crystal, space group, measured, method, result
Te2SeO7, Pmn21, "density = 4.82 g/cm³ (directly measured density, not X-ray)", DFT-r2SCAN, ρ 4.73 g/cm3; energy relative to competing phases 23 meV/atom; cohesive energy Ec 3.58 eV/atom
SnKCs3O4, Cc, -, DFT-HSE06, calculated electronic band gap 4.01 eV